Calculated properties

compound, case, theory, remark, E_mix (reference: HfS₂ and HfTe₂ sheets of the same type) [meV per atom]
HfTeS, 2D slab, DFT (PBEsol), doubtful: the cell and its end members may not have kept one structure, 11.45